Computed values

| compound | space group | case | theory | remark | result |
|---|---|---|---|---|---|
| CuGeAsTe | R3m, No. 160 | temperature: 300 | HSE06 | without scattering by electrons; metallic, and in good metals electrons carry most of the heat; the lattice part leaves out scattering by electrons, so may be too high | lattice thermal conductivity along the most conductive direction at 300 K from the Boltzmann transport equation with HSE06 12.88 W m⁻¹ K⁻¹; mean lattice contribution to the thermal conductivity at 300 K with all elements monoisotopic (Boltzmann equation, HSE06) 12.46 W m⁻¹ K⁻¹; a-axis lattice thermal conductivity at 300 K (BTE, HSE06) 12.88 W m⁻¹ K⁻¹; lattice thermal conductivity along the b axis at 300 K from the Boltzmann transport equation with HSE06 12.88 W m⁻¹ K⁻¹; lattice thermal cond. κ_latt ∥ c (T = 300 K, HSE06, Boltzmann eq.) 10.61 W m⁻¹ K⁻¹ |
| Sr-Ga compound Sr2Ga3 | Cmcm, No. 63 | - | r2SCAN | - | vF (rms) 4.09 10⁵ m/s; ωp,a 2.64 eV; plasma energy along the b direction 1.64 eV; c-axis plasma energy ħω_p 3.65 eV |